Compound & Space group & Case & Functional & Total magnetic moment per cell [Bohr magnetons] & Maximum local spin moment [Bohr magnetons] \\
\hline
BaO$_{8}$Cl$_{2}$ & No. 70 & F substitutional on O ($\mathrm{F_{O}}$) (2-fold site), 1 out of 32 & r²SCAN-L & 1 & 0.292 \\
PrSF & No. 129 & O substitutional on F ($\mathrm{O_{F}}$), O doping level: 12.5% & LDA & 15 & 1.896 \\
CrPO$_{4}$F & No. 15 & N substitutional on O ($\mathrm{N_{O}}$) (site 1 of 2), 1 out of 16 & r2SCAN & 7 & 1.893 \\
NiSc$_{7}$Cl$_{12}$ & No. 148 & Zr substitutional on Sc ($\mathrm{Zr_{Sc}}$) (next to 6 Cl), 1 out of 14 & SOGGA11 & 3 & 1.063 \\